Calculated properties

DFT (r2SCAN) predicts that rhombohedral Co2PtSi4 (R-3m) has an imaginary part of the dielectric constant due to interband transitions at 0.5 eV of 35, an imaginary part of the dielectric constant due to interband transitions at 0.75 eV of 20, an imaginary part of the dielectric constant due to interband transitions at 1 eV of 15, an imaginary part of the dielectric constant due to interband transitions at 1.25 eV of 18, an imaginary part of the dielectric constant due to interband transitions at 1.5 eV of 19 and an imaginary part of the dielectric constant due to interband transitions at 2 eV of 14.